Simulation summary

Q: What does ωB97M-V//ωB97X-D3(BJ) give for the gas-phase dissociative ionization e⁻ + NbCl4(OSiMe3) → NbCl3(OSiMe3) + Cl⁺ + 2 e⁻ (remark: not checked against measurements)?
A: The thermodynamic threshold (T = 0 K) is 16.05 eV.